DFT results

Formula & Space group & Case & Method & Result & experimental value \\
\hline
U2Hf3Ga3 & P63/mcm & - & r2SCAN & mass per unit volume 12.26 g/cm3; energy relative to competing phases 168 meV per atom; atomisation energy per atom 5.10 eV/atom; Fermi-level density of states 1.07 per eV per atom & - \\
Li5DyS4 & R-3m & - & r2SCAN & mass per unit volume 2.99 g/cm3; energy relative to competing phases 45 meV per atom & - \\
triclinic Mn$_5$O$_6$(P$_2$O$_7$) & P$\bar{1}$ & - & r2SCAN & mass per unit volume 3.16 g/cm3; energy relative to competing phases 133 meV per atom; atomisation energy per atom 5.06 eV/atom & - \\
NaCuTe & C2/m & - & r²SCAN+rVV10 & mass per unit volume 5.36 g/cm3; atomisation energy per atom 3.16 eV/atom & - \\
hexagonal europium nickel boride (EuNi$_4$B) & P6/mmm & - & PBE & mass per unit volume 8.56 g/cm3; energy relative to competing phases -22 meV per atom; atomisation energy per atom 4.87 eV/atom; Fermi-level density of states 1.16 per eV per atom & - \\
orthorhombic thallium mercury chloride (TlHgCl$_3$) & Pnma & - & r2SCAN & mass per unit volume 5.95 g/cm3; energy relative to competing phases -14 meV per atom; atomisation energy per atom 2.27 eV/atom & - \\
orthorhombic Sb$_2$O$_2$(SO$_4$) & P2$_1$2$_1$2 & - & PBE & mass per unit volume 3.34 g/cm3; energy relative to competing phases 22 meV per atom; atomisation energy per atom 4.31 eV/atom & Sb2O2(SO4) (phase not stated): density = 4.89 g/cm³ (298 K) \\
Mg3Sc2Si3O12 & Pnma & - & r2SCAN & mass per unit volume 3.25 g/cm3; energy relative to competing phases 18 meV per atom; atomisation energy per atom 6.32 eV/atom & - \\
orthorhombic lithium gallium fluoride (LiGaF$_4$) & C222$_1$ & - & r2SCAN & mass per unit volume 3.65 g/cm3; energy relative to competing phases 25 meV per atom; atomisation energy per atom 4.31 eV/atom & - \\
NaEu3N & P63/mmc & - & r2SCAN & mass per unit volume 4.90 g/cm3; energy relative to competing phases 62 meV per atom; atomisation energy per atom 2.96 eV/atom; Fermi-level density of states 0.95 per eV per atom & - \\
rhombohedral Ge$_2$O$_3$Cl$_2$ & R$\bar{3}$ & - & r²SCAN+rVV10 & mass per unit volume 3.06 g/cm3; energy relative to competing phases 156 meV per atom; atomisation energy per atom 4.24 eV/atom & - \\
orthorhombic calcium molybdenum oxide (CaMoO$_3$) & Pnma & - & r2SCAN & mass per unit volume 5.16 g/cm3; energy relative to competing phases 34 meV per atom; atomisation energy per atom 5.86 eV/atom; Fermi-level density of states 0.26 per eV per atom & density = 5.171 g/cm³ (perovskite type, X-ray cell volume) \\
monoclinic hafnium tin selenide (Hf$_5$Sn$_2$Se$_{12}$) & C2/m & - & r²SCAN+rVV10 & mass per unit volume 6.43 g/cm3; energy relative to competing phases 65 meV per atom; atomisation energy per atom 5.09 eV/atom & - \\
monoclinic potassium platinum oxide (K$_2$PtO$_3$) & C2/m & nonmagnetic calculation & r²SCAN+rVV10 & mass per unit volume 6.40 g/cm3; atomisation energy per atom 3.92 eV/atom & - \\
orthorhombic strontium vanadium nitride (Sr$_3$VN$_3$) & Cmcm & - & r2SCAN & mass per unit volume 4.52 g/cm3; atomisation energy per atom 4.58 eV/atom & - \\
KIF6 & Cmcm & - & PBE & mass per unit volume 1.94 g/cm3; energy relative to competing phases 12 meV per atom; atomisation energy per atom 3.08 eV/atom & - \\
triclinic Ca$_3$Rh$_4$CdIn$_2$ intermetallic & P$\bar{1}$ & nonmagnetic calculation & r2SCAN & mass per unit volume 6.77 g/cm3; atomisation energy per atom 3.84 eV/atom; Fermi-level density of states 0.42 per eV per atom & - \\
tetragonal Fe$_2$GeS$_4$ & I$\bar{4}$2m & - & r2SCAN & mass per unit volume 3.56 g/cm3; atomisation energy per atom 4.05 eV/atom & - \\
AcBi2NiReO9 & P21 & - & r²SCAN+U & mass per unit volume 8.72 g/cm3; energy relative to competing phases 87 meV per atom & - \\
KRu4O8 & I4/m & - & PBE & mass per unit volume 6.06 g/cm3; energy relative to competing phases 0 meV per atom; atomisation energy per atom 5.14 eV/atom; Fermi-level density of states 0.30 per eV per atom & - \\
rhombohedral calcium platinum oxide (Ca$_2$Pt$_3$O$_8$) & R$\bar{3}$m & - & PBE & mass per unit volume 7.46 g/cm3; energy relative to competing phases -59 meV per atom; atomisation energy per atom 4.88 eV/atom & - \\
V3O5 & Cm & - & r²SCAN+U & mass per unit volume 4.31 g/cm3; energy relative to competing phases 17 meV per atom & V3O5 (Magnéli phase, P2/c): density = 4.76 g/cm³ \\
orthorhombic rubidium tin bromide (RbSnBr$_3$) & Pnma & - & r²SCAN+rVV10 & mass per unit volume 4.12 g/cm3; energy relative to competing phases 18 meV per atom; atomisation energy per atom 3.06 eV/atom & - \\
cubic LuNi$_2$Bi intermetallic & F$\bar{4}$3m & - & r2SCAN & mass per unit volume 11.72 g/cm3; energy relative to competing phases 603 meV per atom; atomisation energy per atom 3.90 eV/atom; Fermi-level density of states 0.60 per eV per atom & - \\
orthorhombic rubidium silver vanadium selenide (Rb$_2$AgVSe$_4$) & Fddd & - & r²SCAN+rVV10 & mass per unit volume 4.43 g/cm3; energy relative to competing phases 25 meV per atom; atomisation energy per atom 3.56 eV/atom & - \\
hexagonal LaB$_3$O$_6$ & P6$_3$ & - & r2SCAN & mass per unit volume 4.91 g/cm3; energy relative to competing phases 128 meV per atom; atomisation energy per atom 6.81 eV/atom & LaB3O6 (monoclinic, C2/c): density = 4.18 g/cm³ (single crystal) \\
orthorhombic strontium tin sulfide (Sr$_2$SnS$_4$) & Pbam & - & r2SCAN & mass per unit volume 3.95 g/cm3; atomisation energy per atom 4.26 eV/atom & Sr2SnS4 (orthorhombic): density = 3.66 g/cm³ (alternative orthorhombic cell, X-ray density) \\
Ti$_2$Nb$_2$AlC$_3$ MAX phase & - & - & r2SCAN & mass per unit volume 5.69 g/cm3; atomisation energy per atom 6.84 eV/atom; Fermi-level density of states 0.63 per eV per atom & - \\
tetragonal manganese vanadium fluoride (MnV$_2$F$_6$) & P4$_2$/mnm & - & PBE & mass per unit volume 3.85 g/cm3; energy relative to competing phases 144 meV per atom; atomisation energy per atom 4.82 eV/atom & - \\
ThCr2Si2-type BaPd$_2$As$_2$ & - & - & r²SCAN+rVV10 & mass per unit volume 7.94 g/cm3; energy relative to competing phases 25 meV per atom; atomisation energy per atom 4.29 eV/atom; Fermi-level density of states 0.42 per eV per atom & - \\
PbAu2O4 & I41/a & - & r2SCAN & mass per unit volume 11.00 g/cm3; energy relative to competing phases -98 meV per atom; atomisation energy per atom 3.59 eV/atom & - \\
rock-salt RbI & - & - & r2SCAN & mass per unit volume 3.48 g/cm3; energy relative to competing phases -284 meV per atom; atomisation energy per atom 2.73 eV/atom & density = 3.55 g/cm³ (cubic, 298 K), cohesive energy = 124.6 kcal/mol \\